Crystal & Symmetry & System & Method & Remark & Result \\
\hline
ZnInGaO4 & R3m & Mn_Ga, ordered model, neutral, 4 unpaired electrons, 1e20 defects/cm³ & HSE06 (partly with r2SCAN force constants) + T-matrix and Boltzmann transport & the same calculation in r2SCAN missed its lab check; leaves out scattering by the defect's spin or reorientation; the real, disordered material conducts heat much less well & average phonon-defect relaxation rate 1/τ at 0.5 THz, force-constant change only 0.0023 ns⁻¹; average phonon-defect relaxation rate 1/τ at 1 THz, force-constant change only 0.032 ns⁻¹; average phonon-defect relaxation rate 1/τ at 1.5 THz, force-constant change only 0.16 ns⁻¹; average phonon-defect relaxation rate 1/τ at 2 THz, force-constant change only 0.59 ns⁻¹; average phonon-defect relaxation rate 1/τ at 3 THz, force-constant change only 14 ns⁻¹; average phonon-defect relaxation rate 1/τ at 4 THz, force-constant change only 10 ns⁻¹ \\
ZnO & - & Mg_i, charge +2, no free-carrier scattering, 1e20 defects/cm³ & HSE06 (partly with r2SCAN force constants) + T-matrix and Boltzmann transport & the same calculation in r2SCAN missed its lab check on dopants that give free carriers; the defect's scattering is probably a little low; the longest shear waves are probably too slow; rough, as an atom is too loosely held to be harmonic & average phonon-defect relaxation rate 1/τ at 0.5 THz, force-constant change only 27 ns⁻¹; average phonon-defect relaxation rate 1/τ at 1 THz, force-constant change only 7.4 ns⁻¹ \\
beta-Ga2O3 & C2/m & Bi_Ga, octahedral Ga site, neutral, 1e20 defects/cm³ & PBEsol (partly with r2SCAN force constants) + T-matrix and Boltzmann transport & the same calculation in r2SCAN missed its lab check & average phonon-defect relaxation rate 1/τ at 1.5 THz, force-constant change only 12 ns⁻¹; average phonon-defect relaxation rate 1/τ at 2 THz, force-constant change only 110 ns⁻¹; average phonon-defect relaxation rate 1/τ at 3 THz, force-constant change only 76 ns⁻¹; average phonon-defect relaxation rate 1/τ at 4 THz, force-constant change only 78 ns⁻¹; average phonon-defect relaxation rate 1/τ at 6 THz, force-constant change only 65 ns⁻¹ \\